DFT results

| Compound | Space group | System | Functional | Result |
|---|---|---|---|---|
| Sc7Ta8N16(0001) | P-3m1 | - | DFT (r2SCAN) | E_surf 2.51 J m⁻² |
| Hf3NiPt2 | C2/c | - | DFT (r2SCAN) | magnetic moment 0.00 Bohr magnetons per atom |
| LaCo2B2C | I4/mmm | - | r²SCAN+rVV10 | V/N 11.7 Å^3/atom |
| LiIn5Se8 | P-42m | - | r²SCAN+rVV10 | shear modulus μ 16 GPa; tensile modulus 41 GPa |
| ZnBeO2 | I-42d | interstitial Au | r²SCAN, against HSE06's band edges | depth of the defect's deepest level from the nearer band edge 1.16 eV |
| La5Os2Si2Sb2O3Br | P4/nmm | - | r²SCAN+rVV10 | V/N 21.6 Å^3/atom |
| Si16C15N | Cm | - | HSEsol | formation energy per atom -0.30 eV/atom |
| Ni20Ga3B6 | Fm-3m | - | DFT (r2SCAN) | formation energy per atom -0.32 eV/atom |
| CsIr4Ga2Si2 | I4/mmm | - | r²SCAN+rVV10 | V/N 19.1 Å^3/atom |
| SmOI | P4/nmm | - | DFT (r2SCAN) | ε_∞ (r2SCAN) 4.29 |
| NaAlTe2 | Fdd2 | - | r²SCAN+rVV10 | energy above the convex hull of competing phases 6 meV per atom |
| Rb2PdS | Cmcm | - | hybrid DFT (HSE06) | formation energy per atom -0.82 eV/atom |
| Pd2Cu(011) | Immm | - | DFT (r2SCAN) | E_surf 1.74 J m⁻² |
| Hf3V2Si3(10-12) | P6_3/mcm | - | DFT (r2SCAN) | E_surf 2.36 J m⁻² |
| TaNbAu2 | P4mm | - | DFT (r2SCAN) | bulk modulus K 196 GPa |
| Bi2O3 | Pa-3 | - | hybrid DFT (HSE06) | magnetic moment 0.00 Bohr magnetons per atom |